DFT results

With r²SCAN, we obtain for Li2MnNiF7 in Imma a maximum site-projected spin moment of 3.800 Bohr magnetons.